DFT results

Within GGA-PBEsol, Ga4AsSb3 (space group I-42m) (remark: without LO-TO splitting) is found to have a top optical phonon of 240 cm⁻¹.